Calculated properties

Formula, Space group, System, Functional, Remark, Result, experiment
tantalum tetrafluoride (TaF4), I4/mmm, -, r2SCAN+rVV10, -, density 6.683 g/cm³; mean distance to the nearest neighbour 1.941 Å; lattice constant a 4.058 Å; lattice constant c 7.755 Å; mean distance from the Ta site to its 6 nearest neighbours 1.980 Å, -
Co6 Mo1 Nb1, P4/mmm, -, r2SCAN, -, density 9.524 g/cm³; mean distance to the nearest neighbour 2.525 Å; lattice constant a 3.636 Å; lattice constant c 7.153 Å; mean distance from the Co site to its 12 nearest neighbours 2.557 Å, -
C2 Hf1 Mo2, R-3m, -, PBEsol, -, density 10.78 g/cm³; mean distance to the nearest neighbour 2.142 Å; lattice constant a 3.081 Å; lattice constant c 22.17 Å; mean distance from the Mo site to its 3 nearest neighbours 2.110 Å, -
Ge7STe6, R-3m, -, r2SCAN, -, density 6.077 g/cm³; mean distance to the nearest neighbour 2.931 Å; lattice constant a 4.168 Å; lattice constant c 71.17 Å; mean distance from the Ge site to its 6 nearest neighbours 2.945 Å, -
Cl6 Si1 Zn1, R-3, -, HSE06, -, density 3.047 g/cm³; mean distance to the nearest neighbour 2.252 Å; lattice constant a 5.999 Å; lattice constant c 16.06 Å; mean distance from the Zn site to its 6 nearest neighbours 2.500 Å, -
CuCo4Ni3, C2/m, -, r2SCAN, -, density 9.178 g/cm³; mean distance to the nearest neighbour 2.450 Å; lattice constant a 16.46 Å; lattice constant b 2.462 Å; lattice constant c 4.260 Å; β of the conventional cell 94.85 °, -
Sc2In2AlN5, R-3m, R-3m order with 25% unlike pairs, r2SCAN, -, density 6.109 g/cm³; mean distance to the nearest neighbour 2.220 Å; lattice constant a 3.185 Å; lattice constant c 77.32 Å, -
NaNbS2, P-6m2, -, HSE06, -, density 4.211 g/cm³; mean distance to the nearest neighbour 2.574 Å; lattice constant a 3.385 Å; lattice constant c 7.155 Å; mean distance from the Na site to its 14 nearest neighbours 3.170 Å, -
Nb2 Ru3, I4/mmm, -, r2SCAN, -, density 10.37 g/cm³; mean distance to the nearest neighbour 2.629 Å; lattice constant a 3.181 Å; lattice constant c 15.47 Å; mean distance from the Nb site to its 8 nearest neighbours 2.688 Å, -
Cd3 Ti5, Cmmm, -, r2SCAN, -, density 6.615 g/cm³; mean distance to the nearest neighbour 2.902 Å; lattice constant a 8.331 Å; lattice constant b 8.370 Å; lattice constant c 4.152 Å; mean distance from the Cd site to its 12 nearest neighbours 2.954 Å, -
F3 In2 N3 Sc2, C2, -, r2SCAN, -, density 5.104 g/cm³; mean distance to the nearest neighbour 2.090 Å; lattice constant a 10.61 Å; lattice constant b 5.185 Å; lattice constant c 5.843 Å; β of the conventional cell 122.1 °, -
Ge1 Li5, R32, -, PBEsol, -, density 1.893 g/cm³; mean distance to the nearest neighbour 2.742 Å; lattice constant a 4.889 Å; lattice constant c 13.64 Å; mean distance from the Li site to its 12 nearest neighbours 2.819 Å, -
As3 S1 Sc4, Cmmm, -, r2SCAN, -, density 4.571 g/cm³; mean distance to the nearest neighbour 2.705 Å; lattice constant a 7.658 Å; lattice constant b 10.82 Å; lattice constant c 3.828 Å; mean distance from the As site to its 6 nearest neighbours 2.706 Å, -
Mo1 Se4 Ti1, C2/m, -, r2SCAN+rVV10, -, density 6.018 g/cm³; mean distance to the nearest neighbour 2.541 Å; lattice constant a 13.82 Å; lattice constant b 3.428 Å; lattice constant c 5.929 Å; β of the conventional cell 115.4 °, -
Hg5 Se4 Te4 Zn3, Cm, "50% unlike-species pairs, P1 ordering", r2SCAN, -, density 7.054 g/cm³; mean distance to the nearest neighbour 2.594 Å; lattice constant a 15.29 Å; lattice constant b 8.686 Å; lattice constant c 7.181 Å; β of the conventional cell 90.20 °, -
Ge1 O4 Sn1, C2, under an applied pressure of 5 GPa, r2SCAN, -, density 5.114 g/cm³; mean distance to the nearest neighbour 1.792 Å; shortest distance from O to its first shell of neighbours 1.708 Å; longest distance from O to its first shell of neighbours 2.073 Å; change in volume -27.12 %, -
InLaS2, R-3m, -, r2SCAN, -, density 4.788 g/cm³; mean distance to the nearest neighbour 2.695 Å; lattice constant a 3.866 Å; lattice constant c 25.55 Å; mean distance from the La site to its 2 nearest neighbours 2.828 Å, -
PbSn2CdS4, P2/m, -, r2SCAN, -, density 5.912 g/cm³; mean distance to the nearest neighbour 2.854 Å; lattice constant a 7.045 Å; lattice constant b 4.086 Å; lattice constant c 7.093 Å; β of the conventional cell 109.5 °, -
C4 Mo1 Si1 Ti2, C2/m, -, r2SCAN, -, density 5.697 g/cm³; mean distance to the nearest neighbour 2.078 Å; lattice constant a 9.924 Å; lattice constant b 2.988 Å; lattice constant c 5.339 Å; β of the conventional cell 99.60 °, -
MnCu3Al2, Cmmm, at 8 GPa, PBEsol, -, density 6.983 g/cm³; mean distance to the nearest neighbour 2.526 Å; mean distance from the Cu site to its first shell of neighbours 2.671 Å, -
Sr2PdPt5Al4, Cmmm, -, PBEsol, -, density 10.50 g/cm³; mean distance to the nearest neighbour 2.662 Å; lattice constant a 5.641 Å; lattice constant b 9.792 Å; lattice constant c 7.816 Å; mean distance from the Sr site to its 20 nearest neighbours 3.429 Å, -
LuAP (LuAlO3), R3m, -, HSE06, -, density 8.277 g/cm³; mean distance to the nearest neighbour 1.921 Å; lattice constant a 5.176 Å; lattice constant c 6.484 Å; mean distance from the Lu site to its 3 nearest neighbours 2.325 Å, "LuAlO3 (perovskite, Pnma): density 8.34 g/cm³ (single crystal)"
Co1 In1 Ni4, Pm, -, PBEsol, -, density 9.489 g/cm³; mean distance to the nearest neighbour 2.447 Å; lattice constant a 4.318 Å; lattice constant b 2.668 Å; lattice constant c 6.214 Å; β of the conventional cell 92.91 °, -
C8 Si4 Ta1 Ti1 W2, Cm, -, r2SCAN, -, density 7.109 g/cm³; mean distance to the nearest neighbour 1.937 Å; lattice constant a 22.50 Å; lattice constant b 3.153 Å; lattice constant c 5.462 Å; β of the conventional cell 104.0 °, -
Cd1 Cl4 K2, C2/m, -, PBEsol, -, density 2.958 g/cm³; mean distance to the nearest neighbour 2.753 Å; lattice constant a 12.86 Å; lattice constant b 4.003 Å; β of the conventional cell 117.8 °, -
MnS2, Fmm2, -, rev-vdW-DF2, -, density 4.105 g/cm³; mean distance to the nearest neighbour 2.268 Å; lattice constant a 3.086 Å; lattice constant b 11.79 Å; lattice constant c 5.295 Å; mean distance from the Mn site to its 6 nearest neighbours 2.271 Å, "MnS2 (hauerite, Pa-3): density 3.46 g/cm³ (from specific gravity)"
Ta2Ru4CuNi, P4/mmm, -, r2SCAN, -, density 13.27 g/cm³; mean distance to the nearest neighbour 2.670 Å; lattice constant a 3.893 Å; lattice constant c 7.336 Å; mean distance from the Cu site to its 12 nearest neighbours 2.706 Å, -
As1 Ga3 P4 Sb2, R3m, -, r2SCAN, -, density 4.427 g/cm³; mean distance to the nearest neighbour 2.455 Å; lattice constant a 3.855 Å; lattice constant c 56.97 Å; mean distance from the Sb site to its 4 nearest neighbours 2.807 Å, -
Cr1 P8 V1, C2, -, r2SCAN, "doubtful: a missing or small moment may come from starting with too little spin, or none", density 3.804 g/cm³; lattice constant a 5.214 Å; lattice constant b 10.83 Å; lattice constant c 5.796 Å; β of the conventional cell 110.6 °; mean distance from the V site to its 6 nearest neighbours 2.361 Å, -
Ag1 Ta1, P4/mmm, -, r2SCAN, -, density 13.88 g/cm³; mean distance to the nearest neighbour 2.825 Å; lattice constant a 2.825 Å; lattice constant c 4.329 Å; mean distance from the Ag site to its 12 nearest neighbours 2.905 Å, -
Hg2Zn2SeTe3, P-4m2, -, HSE06, -, density 6.776 g/cm³; mean distance to the nearest neighbour 2.676 Å; lattice constant a 4.411 Å; lattice constant c 12.51 Å; mean distance from the Hg site to its 4 nearest neighbours 2.811 Å, -
LiScZr2O6, R3, -, PBEsol, -, density 4.634 g/cm³; mean distance to the nearest neighbour 2.048 Å; lattice constant a 5.352 Å; lattice constant c 14.32 Å; mean distance from the Zr site to its 6 nearest neighbours 2.106 Å, -